Simulation summary

tetragonal LaCoSi3 [No. 107]
functional: r2SCAN+rVV10
elastic shear modulus: 77 GPa
elastic modulus: 192 GPa

monoclinic HfTi5N5 [No. 8]
functional: r²SCAN
elastic shear modulus: 153 GPa
elastic modulus: 378 GPa

trigonal Bi2In2Te5 [No. 164]
functional: HSE06
computed electronic band gap: 0.00 eV

Cu8MnSn3Se4S8 [Cm]
functional: r²SCAN
remark: the magnetic order is undecided
net spin moment: 0.14 Bohr magnetons per atom

1T-platinum ditelluride, scheme: MBD-FI, parts: layers
functional: HSE06+TS (on r2SCAN+rVV10's structures)
exfoliation energy per unit area (HSE06+TS-vdW): 31.74 meV Å⁻²

tetragonal AgMgGaTe3 [No. 122], (105) slab
functional: r²SCAN
remark: perhaps lowered by a distortion
γ_surf: 0.34 J/m2

tetragonal Ga2SiS [No. 122], (211) slab
functional: r²SCAN
γ_surf: 0.79 J/m2

tetragonal silicon diselenide [No. 122]
functional: r2SCAN+rVV10
net spin moment: 0.00 Bohr magnetons per atom

trigonal SrZn2As2 [No. 164], (10-12) slab
functional: r²SCAN
γ_surf: 0.62 J/m2

tetragonal NaPdH2 [No. 123]
functional: r²SCAN
crystal density: 5.06 g/cc
energy relative to competing phases: -10 meV atom⁻¹
cohesive energy per atom: 2.77 eV per atom
density of states at the Fermi energy: 0.13 per eV per atom

Y2Sc3Rh2 [C2/m], (101) surface
functional: PBEsol
γ_surf: 1.26 J/m2

Ho2MgTiO6 [P21/c]
functional: HSE06
atomic volume: 11.1 Å³ per atom

LiUF5 [I41/a], (110) surface
functional: r2SCAN+rVV10
valence band maximum below the vacuum level: 5.44 eV

tetragonal La2AgIn8 [No. 123]
functional: r²SCAN
crystal density: 7.49 g/cc
energy relative to competing phases: 6 meV atom⁻¹
cohesive energy per atom: 3.17 eV per atom
density of states at the Fermi energy: 0.42 per eV per atom

cubic YSc3O6 [No. 206], (111) slab
functional: r2SCAN+rVV10
valence band maximum below the vacuum level: 6.11 eV

triclinic Ag8Mg3Ga4TaF28 [No. 1]
functional: r²SCAN
ΔE_f: -2.48 eV per atom